Calculated properties

| Crystal | Case | Theory | Remark | Result |
|---|---|---|---|---|
| Si(110), with one H on each top Si atom | reaction Si-H* + RuCp2 → Si-Ru(C5H5)* + CpH (RuCp2 = bis(cyclopentadienyl)ruthenium), 1.25 nm² cell | rev-vdW-DF2//r2SCAN+rVV10 | not checked against measurements; the gaseous product is hardly bound there | reaction energy (from the separated reactants to the adsorbed products) 1.61 eV |
| amorphous HfO2 with 6.7 OH per nm² | reaction O-H* + Si(nPr)Cl3 → O-Si(nPr)Cl2* + HCl (Si(nPr)Cl3 = trichloro(propyl)silane), 1.19 nm² cell, gas at 10 Pa | transition-state theory on r2SCAN+rVV10 | this method missed its lab check on sticking probabilities; a higher saddle may lie on the way; includes a rearrangement of the surface; one patch of a glass that a learned potential made; other bonds change too; the saddle may be that of another motion | log10 of the net rate per site in s⁻¹, ignoring competing reactions (150 °C) 3.4; log10 of the net rate per site in s⁻¹, ignoring competing reactions (250 °C) 2.5; log10 of the net rate per site in s⁻¹, ignoring competing reactions (350 °C) 1.8; log10 of the net rate per site in s⁻¹, ignoring competing reactions (450 °C) 1.4 |